First-principles data

formula  system  theory  remark  result
the reaction Al(Me-amd)I* → AlI* + Me-amd* on Al/Cu-terminated θ-CuAl2(101)  Me-amd: N,N'-dimethylacetamidinate  harmonic transition-state theory on r2SCAN+rVV10//rev-vdW-DF2  the same calculation in rev-vdW-DF2 missed its lab check on barriers  log10 of the rate constant of the forward reaction in s⁻¹ at 200 °C 2.3; log10 of the rate constant of the forward reaction in s⁻¹ at 300 °C 3.9; log10 of the rate constant of the forward reaction in s⁻¹ at 400 °C 5.1; log10(k_rev/s⁻¹) at 300 °C, per site at unit coverages 8.2
the aqueous cleavage of the Si-N bond of Si(NH2)2(OH)-NHSiH3 (a cluster model of silicon nitride) by H3PO4  no further explicit waters, etchant at 1 mol/L, associative path  LC-ωPBE-D3(BJ)/SMD//B3LYP-D4  this method missed its lab check; the change with temperature is unreliable; probably overstates the barrier, as another protonated group would leave first; ωB97M-V's Si-N barriers are far below those from measured etch rates  log10 of the Eyring rate constant per bond (s⁻¹) at 80 °C and 1 M etchant 5.9; log10 of the Eyring rate constant per bond (s⁻¹) at 160 °C and 1 M etchant 7.4
gas-phase reaction TiPh(OMe)3 → Ti(OMe)3 + Ph  -  a collision-limit estimate on ωB97M(2)//PBE0-D3(BJ)  not checked against measurements  log10(k∞,max/s⁻¹) at 200 °C -12.3; log10(k∞,max/s⁻¹) at 300 °C -6.7; log10(k∞,max/s⁻¹) at 400 °C -2.8
SiO₂ on (001) silicon  O atom (bonded to 2 Si at 1.61 to 1.65 Å with an angle of 153°; 3.5 Å from the defect's centre; 0.4 Å into the amorphous SiO2 from the interface) at a Si dangling bond (backed by three Si) (charge 0; spin moment 1 μB; 0.8 Å into the Si from the interface) in a stack  HSE06 ΔSCF  atoms' shifts narrowly missed their lab check; one small model of the interface; the mean of any spin-split line  oxygen 1s binding energy minus its average over the interior of the amorphous SiO₂ lacking the defect -1.03 eV